Simulation summary

Q: What does r²SCAN+rVV10 give for Ba2ZrTiO6 (barium zirconium titanium oxide) in No. 123 (+3% uniaxial deformation along [001]) (remark: doubtful)?
A: The effective mass of electrons is 0.73 mₑ.

Q: What does LDA give for LiNbO3 (lithium niobium oxide) in No. 12 (+1.6% uniaxial deformation along [010], cell otherwise fixed)?
A: The effective mass of electrons is 1.28 mₑ.

Q: What does PBEsol give for Zr2GeSiO8 in No. 143 (-1.5% uniaxial deformation along [11-20])?
A: The effective mass of electrons is 0.79 mₑ.

Q: What does PBEsol+D3 give for CdZnTe2 in P3m1 (+1.5% biaxial strain in the (0001) plane)?
A: The effective mass of electrons is 0.10 mₑ.

Q: What does PBE+U give for Li4TiO4 (lithium titanium oxide) in No. 63 (+1% uniaxial deformation along [001], cell otherwise fixed) (remark: doubtful: the k-points may have missed a band edge, or a crossing of bands)?
A: The effective mass of electrons is 2.22 mₑ.

Q: What does r2SCAN give for Sr3In3Si2TaO14 in P321?
A: The effective mass of electrons is 0.49 mₑ.

Q: What does PBEsol give for Li2Ba2Mg2O5 (lithium barium magnesium oxide) in No. 164?
A: The effective mass of electrons is 0.70 mₑ.

Task: estimate the PBE result for M'-YTaO4 in P2/c (+1% biaxial strain in the (100) plane) (remark: doubtful: the differences between the cells may be largely numerical noise or rounding).
Answer: effective mass of electrons 1.71 mₑ

Task: estimate the LDA result for demicheleite-(Br) (BiSBr) (+3.6% uniaxial deformation along [010], cell otherwise fixed).
Answer: effective mass of electrons 0.41 mₑ

Q: What does GFN1-xTB (tight binding) give for ZrSi5N8 in No. 6 (remark: doubtful)?
A: The effective mass of electrons is 4.71 mₑ.

Task: estimate the SCAN result for a 2D form of SnGeHf2O6 (both in-plane lattice constants changed by +1.5%).
Answer: effective mass of electrons 1.07 mₑ

Q: What does PBE give for In2GaAlAs4 (indium gallium aluminum arsenide) in No. 25 (biaxially strained by -2.4% in the (100) plane, cell otherwise fixed)?
A: The effective mass of electrons is 0.06 mₑ.

Q: What does PBE give for Si in No. 12 (+3.6% uniaxial deformation along [100])?
A: The effective mass of electrons is 0.27 mₑ.
In experiments on unstrained Si (phase not stated), the electron mass is 0.19 m_e (light electrons (smaller of two masses)).

Q: What does PBEsol give for SiGe5N8 in No. 82 (biaxially strained by +1.5% in the (001) plane, cell otherwise fixed)?
A: The effective mass of electrons is 0.23 mₑ.

Task: estimate the vdW-DF-cx result for LaYAl2O6 (lanthanum yttrium aluminum oxide) in No. 123 (+2.25% shear deformation between [110] and [001]).
Answer: effective mass of electrons 0.50 mₑ

Task: estimate the PBE+D3 result for RbKBrI in No. 123.
Answer: effective mass of electrons 0.36 mₑ

Task: estimate the r2SCAN result for Cs2SnBr3I3 in No. 160 (-2% equibiaxial strain in (11-20)).
Answer: effective mass of electrons 0.30 mₑ

Task: estimate the LDA result for NaLiTa2O6 in Pmm2.
Answer: effective mass of electrons 0.45 mₑ

Q: What does TPSS give for MgO (magnesium oxide) (at 3 GPa)?
A: The effective mass of electrons is 0.36 mₑ.

Q: What does PBEsol give for Sc3In3GaN7 (scandium indium gallium nitride) in No. 160?
A: The effective mass of electrons is 0.32 mₑ.

Task: estimate the PBE+D3 result for MgZn5O6 (magnesium zinc oxide) in No. 156 (remark: doubtful: the differences between the cells may be largely numerical noise or rounding).
Answer: effective mass of electrons 0.20 mₑ

Q: What does PBE give for m-HfO2 (-1.5% equibiaxial strain in (010))?
A: The effective mass of electrons is 1.19 mₑ.

Q: What does GFN1-xTB (tight binding) give for W3MoSe8 in Pmm2 (+4.5% biaxial strain in the (010) plane, other dimensions held)?
A: The effective mass of electrons is 0.80 mₑ.

Q: What does AM05 give for TlCu2Br3 (thallium copper bromide) in No. 63 (in the CsCu2Br3 lattice)?
A: The effective mass of electrons is 0.38 mₑ.